Simulation summary

| crystal | space group | theory | result |
|---|---|---|---|
| hexagonal GePtSc | P-62m, No. 189 | r²SCAN | reflectance (450 nm) 52 %; reflectance (550 nm) 47 %; reflectance (633 nm) 46 %; reflectance (650 nm) 47 % |
| LaIn2S4 | Cmcm | r²SCAN | volume 23 Å³/atom |
| rhombohedral Al4As4SeZn | R3m, No. 160 | GW (G0W0 from r²SCAN) | calculated band gap 2.5 eV |
| monoclinic Br4I2PuRb2 | C2/m, No. 12 | r²SCAN+U | energy above hull 54 meV/atom; density 4.49 g/cm³ |
| TiNi4Pt | F-43m | r²SCAN | mean Bader charge (Ti) 1.61 e; mean Bader charge (Ni) -0.18 e; mean Bader charge (Pt) -0.90 e |
| rhombohedral Cu3O6Rh | R3, No. 146 | HSE | sizes of the largest moments within atomic spheres (Cu) 1.01 μB; sizes of the largest moments within atomic spheres (O) 0.17 μB; sizes of the largest moments within atomic spheres (Rh) 0.11 μB |
| tetragonal MgP2Ru2 | I4/mmm, No. 139 | HSE | calculated band gap 0.0 eV |
| RhCu2Al7 | P4/mnc | r²SCAN | interband ε2 (0.5 eV) 71; interband ε2 (0.75 eV) 54; interband ε2 (1 eV) 38; interband ε2 (1.25 eV) 41; interband ε2 (1.5 eV) 36; interband ε2 (2 eV) 36 |
| monoclinic B2Pt5 | C2/c, No. 15 | r²SCAN | width of hyperbolic range 0.00 eV; mean interband ε2 from 800 to 2500 nm 51 |
| hexagonal CoPY | P6_3/mmc, No. 194 | r²SCAN | reflectance (450 nm) 33 %; reflectance (550 nm) 50 %; reflectance (633 nm) 59 %; reflectance (650 nm) 60 % |
| rhombohedral ordered SrI0.5Br1.5 | R-3m, No. 166 | r²SCAN+rVV10 shifted to the HSE06 gap | refractive index at 589 nm (across c) 1.82; refractive index at 589 nm (along c) 1.80 |
| monoclinic AuCsH3N | C2/c, No. 15 | r²SCAN+SOC | valence spin splitting 0.00 meV; valence spin splitting coefficient α 0.00 eV Å; conduction spin splitting 0.00 meV; conduction spin splitting coefficient α 0.00 eV Å |
| monoclinic Ag2Br6CdNa2 | C2/m, No. 12 | HSE | calculated least direct gap 3.43 eV; calculated band gap with spin-orbit coupling 3.17 eV |
| orthorhombic Cr5Ga | Cmmm, No. 65 | r²SCAN | field gradient Vzz (Ga) 2.27 ×10²¹ V/m²; field gradient's asymmetry (Ga) 0.55; quadrupole coupling size (Ga) 9.40 MHz; highest NQR line (Ga) 4.93 MHz |
| MgFe6Ge4 | R-3m | r²SCAN | field gradient Vzz (Mg) -1.04 ×10²¹ V/m²; field gradient's asymmetry (Mg) 0.00; quadrupole coupling size (Mg) 4.99 MHz; highest NQR line (Mg) 1.50 MHz; field gradient Vzz (Fe) -5.72 ×10²¹ V/m²; field gradient's asymmetry (Fe) 0.29 |
| tetragonal Mg5PbPd | P4/mmm, No. 123 | r²SCAN | permittivity at 633 nm (ε1) -13; permittivity at 633 nm (ε2) 38 |